Compound	System	Method	Remark	Result
bare Ru(0001)	reaction Hf(NMe2)4 → C8H23HfN4* + H* (by C-H scission; Hf(NMe2)4 = tetrakis(dimethylamido)hafnium) at a full inhibitor layer of butanal (bound by butanal → C4H7O* + ½ H2; 3.8 per nm²), 1.57 nm² cell, gas at 10 Pa	transition-state theory on r2SCAN+rVV10	not checked against measurements; a product has no bond to the surface, and might desorb; assumes that the H is carried off; with estimated vibrations	log10 of the site-normalized net reaction rate in s⁻¹ at 150 °C, with competing channels neglected -11.6; log10 of the site-normalized net reaction rate in s⁻¹ at 250 °C, with competing channels neglected -10.7; log10 of the site-normalized net reaction rate in s⁻¹ at 350 °C, with competing channels neglected -10.0
clean (110) surface of tungsten	reaction HfCl4 → HfCl3* + Cl* at a full inhibitor layer of (dimethylamino)trimethylsilane (bound by SiMe3(NMe2) → SiC5H14N* + ½ H2; 2.0 per nm²), less one molecule per cell,, 10 Pa gas pressure, 1.48 nm² cell	transition-state theory on r2SCAN+rVV10	not checked against measurements; the product can fall back, so it assumes a further step that takes 1 s; with estimated vibrations	log10 of the site-normalized net reaction rate in s⁻¹ at 150 °C, with competing channels neglected -2.4; log10 of the site-normalized net reaction rate in s⁻¹ at 250 °C, with competing channels neglected -1.9; log10 of the site-normalized net reaction rate in s⁻¹ at 350 °C, with competing channels neglected -1.5
amorphous Si3N4 with 4.3 NH2 and 4.3 NH per nm²	reaction RuCpEt(CO)2 → Ru(C5H5)Et(CO)* + CO (RuCpEt(CO)2 = dicarbonyl(cyclopentadienyl)(ethyl)ruthenium) at a full inhibitor layer of acetic acid (bound by AcOH + NH2* → C2H3O2* + NH3; 4.3 per nm²), 1.16 nm² cell, gas at 10 Pa	transition-state theory on ωB97M-V//r2SCAN+rVV10	not checked against measurements; a higher saddle may lie on the way; its edge-sharing tetrahedra may be unusually reactive; no saddle was found; one patch of a glass that a learned potential made; the products lie above the transition state; the slab has a lower form; with estimated vibrations	log10 of the site-normalized net reaction rate in s⁻¹ at 150 °C, with competing channels neglected -22.8; log10 of the site-normalized net reaction rate in s⁻¹ at 250 °C, with competing channels neglected -18.9; log10 of the site-normalized net reaction rate in s⁻¹ at 350 °C, with competing channels neglected -16.2
clean (111) surface of copper	reaction [C6H6N]* + CoCp2 → C5H5* + [C6H6N]Co(C5H5) (CoCp2 = bis(cyclopentadienyl)cobalt) at a full inhibitor layer of aniline (bound by aniline → C6H6N* + ½ H2; 5.4 per nm²), 10 Pa gas pressure, 1.48 nm² cell	transition-state theory on optB88-vdW//r2SCAN+rVV10	not checked against measurements; a surface atom is drawn up, over an unknown barrier; an inhibitor lifts off the surface, over an unknown barrier; from a constrained structure, not a true saddle; the final products' energy is unknown; with estimated vibrations	log10 of the site-normalized net reaction rate in s⁻¹ at 150 °C, with competing channels neglected -28.6; log10 of the site-normalized net reaction rate in s⁻¹ at 250 °C, with competing channels neglected -23.4; log10 of the site-normalized net reaction rate in s⁻¹ at 350 °C, with competing channels neglected -19.8
non-crystalline SiO₂ with 4.1 surface OH groups per square nanometer	reaction [C11H19O2]* + RuO4 → [C11H19O2]O2RuO2* at a full inhibitor layer of 2,2,6,6-tetramethyl-3,5-heptanedione (enol) (bound by Hthd + OH* → C11H19O2* + H2O; 1.4 per nm²), less one molecule per cell,, 10 Pa gas pressure, 1.45 nm² cell	transition-state theory on HSE06-D3(BJ)//r2SCAN+rVV10	not checked against measurements; an unconfirmed saddle; one patch of a glass that a learned potential made; other bonds change too; the product can fall back, so it assumes a further step that takes 1 s; the slab has a lower form; with estimated vibrations	log10 of the site-normalized net reaction rate in s⁻¹ at 150 °C, with competing channels neglected 2.0; log10 of the site-normalized net reaction rate in s⁻¹ at 250 °C, with competing channels neglected 1.7; log10 of the site-normalized net reaction rate in s⁻¹ at 350 °C, with competing channels neglected 1.5
non-crystalline Al₂O₃ with 7.2 surface OH groups per square nanometer	reaction [C5H7O2]* + Mo(NMe2)4 → NMe2* + [C5H7O2]Mo(NMe2)3* (Mo(NMe2)4 = tetrakis(dimethylamido)molybdenum) at a full inhibitor layer of acetylacetone (enol) (bound by Hacac + OH* → C5H7O2* + H2O; 3.6 per nm²), 10 Pa gas pressure, 1.11 nm² cell	transition-state theory on optB88-vdW//r2SCAN+rVV10	not checked against measurements; a higher saddle may lie on the way; from a constrained structure, not a true saddle; in the adsorbed product the ligand only bridges to the surface; one patch of a glass that a learned potential made; the product can fall back, so it assumes a further step that takes 1 s; the slab has a lower form; with estimated vibrations	log10 of the site-normalized net reaction rate in s⁻¹ at 150 °C, with competing channels neglected -30.6; log10 of the site-normalized net reaction rate in s⁻¹ at 250 °C, with competing channels neglected -28.3; log10 of the site-normalized net reaction rate in s⁻¹ at 350 °C, with competing channels neglected -26.7
clean (110) surface of molybdenum	reaction Ru(chd)(CO)3 → Ru(chd)(CO)2* + CO* (Ru(chd)(CO)3 = tricarbonyl(1,3-cyclohexadiene)ruthenium), 10 Pa gas pressure, 1.12 nm² cell	transition-state theory on r2SCAN+rVV10	this method missed its lab check on sticking probabilities; the product can fall back, so it assumes a further step that takes 1 s	log10 of the site-normalized net reaction rate in s⁻¹ at 150 °C, with competing channels neglected 3.0; log10 of the site-normalized net reaction rate in s⁻¹ at 250 °C, with competing channels neglected 2.5; log10 of the site-normalized net reaction rate in s⁻¹ at 350 °C, with competing channels neglected 2.2; log10 of the site-normalized net reaction rate in s⁻¹ at 450 °C, with competing channels neglected 2.0
clean (100) surface of TiN	reaction Mo(cht)(CO)3 → Mo(cht)(CO)2* + CO* (Mo(cht)(CO)3 = tricarbonyl(cycloheptatriene)molybdenum) at a full inhibitor layer of butanethiol (bound by BuSH → C4H9S* + ½ H2; 5.6 per nm²), less one molecule per cell,, 10 Pa gas pressure, 1.78 nm² cell	transition-state theory on optB88-vdW//r2SCAN+rVV10	not checked against measurements; from a constrained structure, not a true saddle; the final products' energy is unknown; the reference layer relaxed to a lower form; with estimated vibrations	log10 of the site-normalized net reaction rate in s⁻¹ at 150 °C, with competing channels neglected -46.1; log10 of the site-normalized net reaction rate in s⁻¹ at 250 °C, with competing channels neglected -37.9; log10 of the site-normalized net reaction rate in s⁻¹ at 350 °C, with competing channels neglected -32.3